Calculated properties

thermally activated ALD of PtSi using Pt(CH$_3$)$_2$(CO)$_2$/SiHCl$_3$/H$_2$ cycles on PtSi(011) terminated by silicon (cell edges b < a < c), doses: 10 Pa for 2 s then 100 Pa for 10 s then 100 Pa for 10 s, with 5 s purges by a mean-field microkinetic model on r²SCAN+rVV10//rev-vdW-DF2 (worse than guessing on published processes) (remark: this model missed its lab check; growth from the precursor alone may be false; the model has no sink for the precursor's carbon, so any that stays limits growth; saturation is unsure, as dense layers rebuild the surface; no growth of PtSi, with solid C favoured; that may be false, as this functional puts deposition too far uphill) => net Pt deposition per ALD cycle at 200 °C 0.00 atoms/nm², net Si deposition per ALD cycle at 200 °C 0.00 atoms/nm²